* Cd₂Hg₄Se₅S (P1, No. 1): r2SCAN meta-GGA mixing energy relative to CdHg₂Se₃ and CdHg₂S₃ in the Cc structure 3.308 meV atom⁻¹
* Cd2Hg4Se3S3 (P1): r2SCAN meta-GGA mixing energy relative to CdHg₂Se₃ and CdHg₂S₃ in the Cc structure 6.824 meV atom⁻¹